Computed values

When Rh [Fm$\bar{3}$m, #225] (stretched along [111] with all other stress components relaxed to a constant 2 GPa hydrostatic tension, stress and strain in excess of their hydrostatic values) is calculated with r2SCAN (remark: run without spin, though a magnetic state lies lower at the highest stress; past the first instability in r2SCAN), the strain enthalpy at 25% tensile strain is 601.0 meV per atom.

When Ir [Fm-3m] (under a constant hydrostatic pressure of 4 GPa, in tension along [100], other stresses relaxed, stress and strain counted from the hydrostatic state) is calculated with r2SCAN (remark: past the first instability in r2SCAN), the strain enthalpy at 27.5% tensile strain is 917.5 meV per atom, the strain enthalpy at 30% tensile strain is 1022.3 meV per atom and the strain enthalpy at 32.5% tensile strain is 1124.2 meV per atom.

When W [Im-3m] (under a constant hydrostatic pressure of 8 GPa, in tension along [100], other stresses relaxed, stress and strain counted from the hydrostatic state) is calculated with r2SCAN, the strain enthalpy at 1% tensile strain is 2.3 meV per atom, the strain enthalpy at 2.5% tensile strain is 13.9 meV per atom, the strain enthalpy at 5% tensile strain is 51.5 meV per atom, the strain enthalpy at 7.5% tensile strain is 107.8 meV per atom, the strain enthalpy at 10% tensile strain is 176.8 meV per atom and the strain enthalpy at 12.5% tensile strain is 250.6 meV per atom.

We ran r2SCAN on TiN [Fm$\bar{3}$m, #225] ((110)[1$\bar{1}$0] shear at a constant hydrostatic pressure of 8 GPa, other stress components relaxed, stress and strain relative to the hydrostatic state) (remark: past the first instability in r2SCAN) and found that its strain enthalpy at 14% shear strain is 142.2 meV per atom, its strain enthalpy at 17.5% shear strain is 210.0 meV per atom, its strain enthalpy at 21% shear strain is 281.3 meV per atom, its strain enthalpy at 24.5% shear strain is 352.9 meV per atom and its strain enthalpy at 28% shear strain is 422.7 meV per atom.

We ran r2SCAN on GaN [P6$_3$mc, #186] (wurtzite-type, uniaxial tensile stress ∥ [2$\bar{1}$$\bar{1}$0] added to a fixed isotropic tension of 2 GPa, cell otherwise relaxed, stress and strain taken from the prestressed state) and found that its strain enthalpy at 15% tensile strain is 185.2 meV per atom, its strain enthalpy at 17.5% tensile strain is 239.8 meV per atom, its strain enthalpy at 20% tensile strain is 297.5 meV per atom, its strain enthalpy at 22.5% tensile strain is 357.0 meV per atom, its strain enthalpy at 25% tensile strain is 417.1 meV per atom and its strain enthalpy at 27.5% tensile strain is 476.8 meV per atom.

We ran r2SCAN on MoSi$_2$ [I4/mmm, #139] (C11b structure, (110)[1$\bar{1}$1] shear superimposed on a constant hydrostatic tensile stress of 2 GPa, other stress components relaxed, stress and strain relative to the hydrostatic state) and found that its strain enthalpy at 1.4% shear strain is 1.6 meV per atom, its strain enthalpy at 3.5% shear strain is 9.8 meV per atom, its strain enthalpy at 7% shear strain is 38.7 meV per atom, its strain enthalpy at 10.5% shear strain is 85.5 meV per atom, its strain enthalpy at 14% shear strain is 147.6 meV per atom and its strain enthalpy at 17.5% shear strain is 222.0 meV per atom.

We ran r2SCAN on Ru [P63/mmc] (under a constant hydrostatic pressure of 4 GPa, in tension along [2-1-10], other stresses relaxed, stress and strain counted from the hydrostatic state) and found that its strain enthalpy at 1% tensile strain is 2.1 meV per atom, its strain enthalpy at 2.5% tensile strain is 12.6 meV per atom, its strain enthalpy at 5% tensile strain is 46.8 meV per atom, its strain enthalpy at 7.5% tensile strain is 96.6 meV per atom, its strain enthalpy at 10% tensile strain is 156.0 meV per atom and its strain enthalpy at 12.5% tensile strain is 219.1 meV per atom.

We ran r2SCAN on CoSi2 [Fm-3m] (fluorite-type structure, under a constant hydrostatic pressure of 4 GPa, in tension along [100], other stresses relaxed, stress and strain counted from the hydrostatic state) (remark: run without spin, though a magnetic state lies lower at the highest stress; past the first instability in r2SCAN) and found that its strain enthalpy at 15% tensile strain is 94.9 meV per atom, its strain enthalpy at 17.5% tensile strain is 124.9 meV per atom, its strain enthalpy at 20% tensile strain is 158.3 meV per atom, its strain enthalpy at 22.5% tensile strain is 196.1 meV per atom, its strain enthalpy at 25% tensile strain is 238.6 meV per atom and its strain enthalpy at 27.5% tensile strain is 285.5 meV per atom.

We ran r2SCAN on C [Fd$\bar{3}$m, #227] (pulled along [111] under a steady isostatic pressure of 8 GPa, otherwise free to deform, stress and strain zeroed after pressurization) and found that its strain enthalpy at 1% tensile strain is 2.1 meV per atom, its strain enthalpy at 2.5% tensile strain is 13.1 meV per atom, its strain enthalpy at 5% tensile strain is 49.6 meV per atom, its strain enthalpy at 7.5% tensile strain is 104.9 meV per atom, its strain enthalpy at 10% tensile strain is 174.2 meV per atom and its strain enthalpy at 12.5% tensile strain is 252.2 meV per atom.

We ran r2SCAN on Si [Fd$\bar{3}$m, #227] (relaxed shear on the (111) plane in the [11$\bar{2}$] direction at a fixed hydrostatic pressure of −2 GPa, stress and strain measured from equilibrium at that pressure) and found that its strain enthalpy at 1.4% shear strain is 0.7 meV per atom, its strain enthalpy at 3.5% shear strain is 4.6 meV per atom, its strain enthalpy at 7% shear strain is 17.9 meV per atom, its strain enthalpy at 10.5% shear strain is 39.0 meV per atom, its strain enthalpy at 14% shear strain is 66.8 meV per atom and its strain enthalpy at 17.5% shear strain is 99.6 meV per atom.

We ran r2SCAN on GaAs [F$\bar{4}$3m, #216] (pulled along [111] under a steady isostatic pressure of 8 GPa, otherwise free to deform, stress and strain zeroed after pressurization) and found that its strain enthalpy at 15% tensile strain is 212.2 meV per atom, its strain enthalpy at 17.5% tensile strain is 277.4 meV per atom, its strain enthalpy at 20% tensile strain is 345.6 meV per atom, its strain enthalpy at 21.4% tensile strain is 384.0 meV per atom, its strain enthalpy at 22.5% tensile strain is 414.6 meV per atom and its strain enthalpy at 23.8% tensile strain is 448.5 meV per atom.

When AlRu [Pm$\bar{3}$m, #221] ((110)[001] shear at a constant hydrostatic pressure of 8 GPa, other stress components relaxed, stress and strain relative to the hydrostatic state) is calculated with r2SCAN (remark: run without spin, though a magnetic state lies lower at the highest stress; past the first instability in r2SCAN), the strain enthalpy at 21% shear strain is 216.6 meV per atom, the strain enthalpy at 24.5% shear strain is 275.1 meV per atom, the strain enthalpy at 28% shear strain is 332.3 meV per atom and the strain enthalpy at 31.5% shear strain is 388.5 meV per atom.